DFT results

| Crystal | Symmetry | Theory | Remark | Result |
|---|---|---|---|---|
| monoclinic Ta5Mo | C2/m, monoclinic | r²SCAN | - | modulus of rigidity 66.7 GPa; modulus of elasticity in tension 181 GPa; Poisson's ratio 0.36; density 15.7 g/cc; modulus of hydrostatic compression 212 GPa; AU 0.05 |
| CsAuI2Cl | I4/mmm | r2SCAN+rVV10 | - | hole effective mass in the ab plane 0.13 m₀; effective hole mass along the crystallographic c axis 2.5 m₀ |
| trigonal LiNiAmF6 | P-31c, trigonal | r2SCAN+U shifted to the HSE06 gap | - | ordinary refractive index at 589 nm 1.53; n (E ∥ c, λ = 589 nm) 1.54 |
| cubic Ra2AcOsO6 | Fm-3m, cubic | r²SCAN | - | electric field gradient Vzz at Ra 0.45 ×10²¹ V/m²; quadrupole asymmetry parameter for radium 0.00; electric field gradient Vzz at Ac -0.51 ×10²¹ V/m²; quadrupole asymmetry parameter for actinium 0.00; electric field gradient Vzz at Os 0.00 ×10²¹ V/m²; electric field gradient Vzz at O 4.04 ×10²¹ V/m² |
| Mg2Au | P-62m | r²SCAN | - | DOS at the Fermi level (SOC included) 0.27 per eV per atom |
| tetragonal CaNiRhGa2 | I-4m2, tetragonal | r²SCAN | - | lightness in the CIE L*a*b* color space 80; redness (a*) 1; CIE b* 6; chroma (C*ab) 6 |
| cubic V6IrGe | Pm-3, cubic | r²SCAN | - | 3d-projected electron count per V site in the occupied bands 4.0; occupied V 3d band centre relative to EF -1.84 eV; 5d-projected electron count per Ir site in the occupied bands 7.8; occupied Ir 5d band centre relative to EF -4.06 eV; 4s-projected electron count per Ge site in the occupied bands 1.4; occupied Ge 4s band centre relative to EF -9.91 eV |
| trigonal CsCaUI6 | P-31c, trigonal | r2SCAN+U | - | NN Ca–I separation 3.14 Å; NN U–I separation 3.16 Å; NN Cs–I separation 3.87 Å |
| monoclinic HfZr2Ni3PdAs4 | Pm, monoclinic | r²SCAN | - | Fermi-level density of states 0.15 per eV per atom |
| NaBa3OsO6 | R-3c | r²SCAN | - | electron mass m* in the basal (ab) plane 7.0 m₀; electron effective mass along the c axis 7.8 m₀ |
| orthorhombic LiYbPd2Sn4 | Amm2, orthorhombic | r²SCAN | - | average volume per atom 21.8 Å3/atom |
| monoclinic C8H6N2O3 | P2_1/c, monoclinic | r2SCAN+rVV10 shifted to the HSE06 gap | - | n∞ 1.91; optical permittivity ε_opt 3.65; refractive index n (λ = 589 nm) 2.02; birefringence in the long-wavelength limit 0.565; birefringence at 589 nm 0.689; Abbe's number 8.1 |
| orthorhombic ZrTaNb14 | Cmmm, orthorhombic | r²SCAN | - | unscreened free-carrier plasma energy ħω_p 6.71 eV; minimum unscreened plasma energy over polarizations 6.00 eV; lowest plasmon excitation energy 10.45 eV; −ε1/ε2 at 633 nm 0.24; solar absorptivity of the opaque material 30 %; T_lum (film thickness 10 nm) 25 % |
| tetragonal HfTaV2Ge2 | P4mm, tetragonal | r²SCAN | - | Ta quadrupolar coupling magnitude 1198 MHz; highest ν_NQR(Ta) 257 MHz; electric field gradient Vzz at V 1.37 ×10²¹ V/m²; quadrupole asymmetry parameter for vanadium 0.09; V quadrupolar coupling magnitude 1.72 MHz; highest ν_NQR(V) 0.368 MHz |
| tetragonal BaAu2SnSi | P4/nmm, tetragonal | r²SCAN | - | ε″ (interband, 0.5 eV) 53; ε″ (interband, 0.75 eV) 19; ε″ (interband, 1 eV) 15; ε″ (interband, 1.25 eV) 16; ε″ (interband, 1.5 eV) 19; ε″ (interband, 2 eV) 13 |
| monoclinic Ca2ScHfBi4 | P2/m, monoclinic | r2SCAN+rVV10 | - | lightness in the CIE L*a*b* color space 66; redness (a*) 6; CIE b* 4; chroma (C*ab) 7 |
| tetragonal NbPd4Zn5 | P4/mmm, tetragonal | r²SCAN | - | average Bader volume of Nb 16.5 Å³; average Bader volume of Pd 16.6 Å³; average Bader volume of Zn 12.1 Å³ |
| Y3Ag4ScS8 | R-3m | r2SCAN+rVV10 | - | hole effective mass in the ab plane 0.75 m₀; effective hole mass along the crystallographic c axis 0.65 m₀ |
| rhombohedral LiSc2TaO6 | R3, rhombohedral | r²SCAN | - | calculated smallest valence-to-conduction band separation at the same k-point 4.80 eV; calculated Eg^SOC 4.67 eV |
| monoclinic Ca3InSn3 | C2/m, monoclinic | r²SCAN | - | electric field gradient Vzz at In 2.73 ×10²¹ V/m²; quadrupole asymmetry parameter for indium 0.54; In quadrupolar coupling magnitude 50.9 MHz; highest ν_NQR(In) 8.28 MHz |
| trigonal MnScIrO6 | P-31c, trigonal | r2SCAN+U | - | calculated Eg^SOC 0.00 eV |
| rhombohedral ordered YTe0.5Se0.5 | R3m, rhombohedral | r2SCAN+rVV10 | metallic, and in good metals electrons carry most of the heat | K/μ 1.73; vl 4.71 km s⁻¹; shear-wave speed cs 2.69 km s⁻¹; Debye-averaged speed of sound 2.99 km s⁻¹; Debye temperature θD 299 K; glass limit of κ_lat 0.64 W/mK |
| tetragonal Au7InGe2 | I4/mmm, tetragonal | r²SCAN | - | average volume per atom 19.0 Å3/atom |
| trigonal K2NaH3 | P-3m1, trigonal | r2SCAN+SOC | - | spin splitting ΔEVB 0.00 meV; linear-in-k valence-band spin-splitting parameter 0.00 eV Å; spin splitting ΔCB 0.00 meV; spin-splitting strength α in the conduction band 0.00 eV Å |